zinc diphosphide (ZnP2) (space group R3m, No. 160), -0.5% biaxial strain in the (11-20) plane by DFT (LDA) => density of electronic states g(E) within roughly 0.2 eV on either side of the Fermi level 0.319 states/eV per atom, mean Fermi speed 9.516 10⁵ m/s, E_strain 0.431 meV/atom, mean biaxial stress (tension positive) -0.950 GPa
HfPd8 (space group I4/mmm, No. 139) by WC => density of electronic states g(E) within roughly 0.2 eV on either side of the Fermi level 0.935 states/eV per atom